First-principles data

LAK on r²SCAN geometries run on amorphous In-Ga oxide (In:Ga = 1:5), O atom (bonded to 4 Ga; 2.84 Å from the defect) at an O vacancy holding one H (charge -1; as H on metal; the missing O was bonded to 1 In and 2 Ga; nearest metals Ga at 1.4 Å, Ga at 1.6 Å, In at 2.4 Å, Ga at 2.9 Å and Ga at 3.4 Å) (remark: such values missed their lab check; a learned potential made the glass; metals trap two of the electrons, and in HSE06 such forms are almost never as stable as charge +1) finished: nuclear quadrupole coupling constant C_Q of ¹⁷O = 1.92 MHz